Simulation summary

boron nitride (BN) [F-43m, cubic], Co<sub>B</sub> center, charge -1, 3 unpaired electrons by r²SCAN => Co–N distance to the 4 nearest N neighbors 1.81 Å, force constant k of the Co–N stretch (4 nearest N atoms) 19.3 eV/Å²
gallium nitride (GaN), Co<sub>Ga</sub> center, charge -1, 3 unpaired electrons by r²SCAN => Co–N distance to the 3 nearest N neighbors 2.01 Å, force constant k of the Co–N stretch (3 nearest N atoms) 5.8 eV/Å², 4th shortest Co–N interatomic distance 2.02 Å, Co–N stretching force constant for the 4th nearest N atom 5.4 eV/Å²